HSE06 predicts that P_Zn in ordered Mg₀.₅Zn₀.₅Se [P4̄m2, tetragonal] (an ordered alloy) has a distance from the P atom to its nearest neighbour, Se (charge +3) of 2.23 Å, a displacement of the P atom from the lattice site (charge +3) of 0.01 Å, a distance from the P atom to its nearest neighbour, Se (charge +2) of 2.35 Å, a displacement of the P atom from the lattice site (charge +2) of 0.02 Å, a distance from the P atom to its nearest neighbour, Se (charge +1) of 2.40 Å and a displacement of the P atom from the lattice site (charge +1) of 0.09 Å.